With DFT-r2SCAN, we obtain for beryllium telluride (space group F-43m, #216) ([100] tensile deformation with full transverse and shear relaxation) a length of the most stretched Be–Te bond at 12.5% tensile strain of 2.519 Å, a length of the most stretched Be–Te bond at 15% tensile strain of 2.537 Å, a length of the most stretched Be–Te bond at 17.5% tensile strain of 2.556 Å, a length of the most stretched Be–Te bond at 20% tensile strain of 2.576 Å, a length of the most stretched Be–Te bond at 22.5% tensile strain of 2.598 Å and a length of the most stretched Be–Te bond at 25% tensile strain of 2.620 Å.